DFT results

Formula & Symmetry & System & Method & Result \\
\hline
(210)-oriented pyrite-type zinc diselenide surface & Pa$\bar{3}$ & terminated by a half-occupied layer of Zn over Se & r2SCAN meta-GGA & azimuthally averaged tensile surface stress 0.3 N/m \\
Zn$_2$P$_2$S$_6$ (zinc phosphorus trisulfide) & C2/m & V$_\text{Zn}$, growth conditions giving the lowest defect formation energy & r2SCAN+rVV10 with HSE06 band edges & energy of defect formation with the Fermi level at the gap centre -0.19 eV \\
α-quartz silica & - & Au$_\text{i}$ migration, 1- charge state & r2SCAN meta-GGA & ΔE$_m$ ([0 0 1] direction) 0.38 eV; E$_m$ (3D, upper bound) 0.79 eV \\
4H-silicon carbide & P6$_3$mc & nearest-neighbor As$_\text{Si}$–As$_\text{Si}$ pair & r2SCAN meta-GGA & lowest energy found at a separation of 4.36 Å relative to the nearest-neighbor pair (charge state +2) -0.16 eV \\